{"formula": "a-InGaZnO (In:Ga:Zn = 2:3:1)", "case": "In atom (bonded to 5 O at 2.06 to 2.32 Å), defect-free, quenched sample 8", "xc": "DFT-r2SCAN", "remark": "such values missed their lab check, which had only other elements; a learned potential made the glass; the sign means little, as η is near 1", "C_Q(¹¹⁵In) [MHz]": 178, "quadrupole asymmetry parameter η": 0.93}